At the GGA-PBEsol level, the (010) orthorhombic ordered NiGe0.5Si0.5 surface (space group Pmn21, no. 31) (10.5 Å film) shows an average nearest-neighbour interatomic distance of 2.305 angstrom, a film thickness measured between the outermost atomic centers of 9.653 angstrom and a min. internuclear distance of 2.247 angstrom.